Calculated properties

According to r²SCAN, the (001) surface of Ta3WIr4 (space group Pmmm) (ending in TaIr over WIr) has a workfunction of 4.74 eV.

At the r²SCAN with HSE06 band edges level, the O self-interstitial in magnesite (magnesium carbonate) (space group R$\bar{3}$c, No. 167) (remark: further charges may be stable) shows a no-phonon line energy for hole trapping by the defect in charge state -2 of 3.61 eV, a reorganisation energy λ for hole capture by a centre of charge -2 of 1.41 eV, a ⟨ħω⟩ (h⁺ capture, initial q = -2) of 61 meV, a Huang–Rhys factor S (lower bound, hole capture, q = -2) of 23.2, a classical barrier height E$_{b}$ for nonradiative h⁺ capture at q = -2 of 0.86 eV and an emission peak energy for radiative hole capture in charge state -2 of 2.20 eV.

According to HSE06, a Mg-for-Al substitution in CdAl$_{4}$Sb$_{4}$S (space group R3m, No. 160) (on the 3a site, fractional coordinates 0, 0, 0.39) (remark: further charges may be stable) has a (0/-) thermodynamic transition level above the valence band edge of 0.05 eV and a (0/-) thermodynamic transition level below the conduction band edge of 1.29 eV.

At the HSE06 level, a B vacancy in RbBSe$_{3}$ (space group P2$_{1}$/c, No. 14) (remark: further charges may be stable) shows a (2-/3-) thermodynamic transition level above the valence band edge of 2.14 eV and a (2-/3-) thermodynamic transition level below the conduction band edge of 0.36 eV.

According to r²SCAN+rVV10, a (0001)-oriented surface of ordered W$_{0.5}$Mo$_{0.5}$Se$_{2}$ (space group P$\bar{3}$m1, No. 164) (Se-terminated, with W, Se, Se and Mo beneath) has a cleavage energy of 24.7 meV Å⁻² and a half the trace of the surface stress tensor (tensile positive) of 0.0 N/m.

At the r²SCAN+rVV10 with HSE06 band edges level, Mg vacancy in Mg2HgTe3 (space group Cc) (site 4a at 0.0 0.25 0.5) (remark: further charges may be stable) shows a FWHM at 300 K of the luminescence from electron capture by a centre of charge -1 of 0.33 eV.

According to r²SCAN, a (010)-oriented surface of SrNiIn$_{4}$ (space group Cmcm, No. 63) (terminated by half a plane of In, with In beneath) has a surface energy of 0.78 J m-2.

At the r²SCAN+rVV10 with HSE06 band edges level, a S vacancy in BaGeSiS$_{4}$ (space group P2$_{1}$/m, No. 11) (4f site at (0.29, 0.5, 0.59), at the chemical potential limit giving the lowest defect formation energy) (remark: further charges may be stable) shows a formation energy at the VBM for charge state +2 of -0.81 eV, a formation energy at the VBM for charge state +1 of 1.05 eV, a formation energy at the VBM for charge state 0 of 1.72 eV, a formation energy at the VBM for charge state -1 of 4.55 eV and a formation energy at the VBM for charge state -2 of 7.75 eV.